When a neutral copper vacancy (6-fold site) in YCu6Ge2 (P4/mmm, No. 123) (36-atom supercell, elemental reference states) is calculated with DFT-r2SCAN, the defect formation energy is 0.74 eV.
We ran DFT-PBEsol on Ga2AsSb (P21) and found that its lattice constant a is 4.020 Å, its lattice constant b is 7.460 Å and its lattice constant c is 5.779 Å.
We ran DFT-HSE06 on cobalt substituting for rhodium in Hf2Ti3Rh (R-3m, No. 166) (1-in-4 replacement) and found that its density of states within about 0.4 eV of the Fermi level is 0.948 states/eV per atom.
We ran DFT-PBEsol on scandium substituting for iron (next to 8 Fe) in D03 Fe3Ga (1-in-24 replacement) and found that its density of states within about 0.4 eV of the Fermi level is 1.048 states/eV per atom, its spin polarisation near the Fermi level is -22.70 %, its net spin moment of the cell is 42.03 μB and its largest spin moment on one atom is 2.413 μB.